| Compound | Symmetry | Case | Functional | Remark | Surface energy per unit area [J/m2] | measured |
|---|---|---|---|---|---|---|
| geversite (PtSb₂) | - | (0 0 1)-oriented surface, thickness t = 12.9 Å | PET-MAD-S 1.6 (machine-learned potential) | - | 0.92 | - |
| orthorhombic TiO₂ | Pnma, no. 62 | (0 0 1)-oriented surface, thickness t = 9.0 Å | GGA-PBE | doubtful: it includes the strain energy of another functional's geometry | 0.64 | TiO2 (rutile, P42/mnm): mean surface energy 2.2 J/m² (anhydrous surface) |
| monoclinic Pt₂Ni₃Cu | P2/m, no. 10 | (0 0 1)-oriented surface, thickness t = 12.5 Å | DFT-LDA | - | 1.98 | - |
| orthorhombic MoB₄ | Immm, no. 71 | (1 1 0)-oriented surface, thickness t = 5.1 Å | GGA-PBE | - | 1.99 | - |
| tetragonal ordered Sn₀.₅Si₀.₅O₂ | P4̄2₁m, no. 113 | (0 0 1)-oriented surface, thickness t = 11.9 Å | SevenNet-0 (machine-learned potential) | - | 2.04 | - |
| Sc3InAlN5 | I4mm | (110) surface, 8.9 Å film | SevenNet-l3i5 (machine-learned potential) | - | 0.77 | - |
| orthorhombic ZrTiN | Cmmm, no. 65 | (1 0 0)-oriented surface, thickness t = 13.9 Å | GGA-PBEsol | - | 2.18 | - |
| tetragonal ordered Mg₀.₇₅Zn₀.₂₅O | P4/mmm, no. 123 | (1 1 0)-oriented surface, thickness t = 6.3 Å | rigid-ion Morse (force field) | - | 1.08 | - |
| L12 Ni₃Fe | - | (1 1 1)-oriented surface, thickness t = 8.2 Å | DFT-LDA | doubtful: it includes the strain energy of another functional's geometry | 2.56 | - |
| bcc W | - | (1 1 0)-oriented surface, thickness t = 6.7 Å | r2SCAN meta-GGA | doubtful: it includes the strain energy of another functional's geometry | 3.58 | W (bcc, Im-3m): mean surface energy 2.8 J/m² |
| tetragonal RuNiAl₃ | I4mm, no. 107 | (1 0 0)-oriented surface, thickness t = 9.2 Å | SevenNet-l3i5 (machine-learned potential) | - | 2.05 | - |
| monoclinic Ta₂NbAl₉ | C2/m, no. 12 | (1 0 0)-oriented surface, thickness t = 12.7 Å | SevenNet-0 (machine-learned potential) | - | 1.68 | - |
| KCrS2 | R-3m | (11-20) surface, 7.2 Å film | PW91 | doubtful: it includes the strain energy of another functional's geometry | 0.51 | - |
| orthorhombic ordered W₀.₅Mo₀.₅N | Pmm2, no. 25 | (1 1 0)-oriented surface, thickness t = 7.0 Å | PET-OMAD-S (machine-learned potential) | - | 1.76 | - |
| chalcopyrite CuGaSe₂ | I4̄2d, no. 122 | (1 1 0)-oriented surface, thickness t = 10.0 Å | GGA-PBE | - | 0.32 | - |
| ZrTi2 | P6/mmm | (10-10) surface, 4.0 Å film | GGA-PBE | doubtful: it includes the strain energy of another functional's geometry | 2.01 | - |
| CsPbBr3 | Pnma | (010) surface, 6.7 Å film | DFT-LDA | - | 0.28 | - |
| ZrSnS4 | Imma | (110) surface, 10.2 Å film | r2SCAN meta-GGA | doubtful: it includes the strain energy of another functional's geometry | 0.39 | - |
| monoclinic Te₅Se | P2, no. 3 | (1 0 0)-oriented surface, thickness t = 11.6 Å | GGA-PBE | - | 0.41 | - |
| rhombohedral Zr₃Te₂S | R32, no. 155 | (101̄0)-oriented surface, thickness t = 3.7 Å | SevenNet-l3i5 (machine-learned potential) | - | 0.75 | - |
| orthorhombic TaMo | Cmmm, no. 65 | (1 0 0)-oriented surface, thickness t = 9.6 Å | GGA-PBEsol | - | 3.56 | - |
| monoclinic ordered Si₁.₅Ge₀.₅C | C2, no. 5 | (1 0 0)-oriented surface, thickness t = 15.2 Å | GGA-PBE | - | 0.88 | - |
| orthorhombic TiSiGe | Fdd2, no. 43 | (1 0 0)-oriented surface, thickness t = 4.9 Å | r2SCAN meta-GGA | doubtful: it includes the strain energy of another functional's geometry | 1.17 | - |
| monoclinic ordered Cd₀.₅Zn₀.₅O | Cm, no. 8 | (0 1 0)-oriented surface, thickness t = 8.6 Å | MACE-MPA-0+D3(BJ) (machine-learned potential) | - | 1.02 | - |